DFT results

## AlBiNi2Ti2(110) (I-42d, No. 122), 8.3 Å film
DFT (PBEsol) results
surface energy γ: 1.86 J/m²

## As2Mg2Sc (P-3m1, No. 164)
r²SCAN+D3(BJ) results
DOS near EF (about ±0.4 eV): 0.442 states/eV per atom